HSE06 run on monoclinic Ba4PtP (space group P2/m), biaxial ε∥ = +1%, (010) plane finished: lowest optical phonon at the zone centre (negative if imaginary) = 46.13 cm⁻¹